Calculated properties

PBE gives MgCuSn in F-43m a net magnetic moment of 0.00 μB per atom.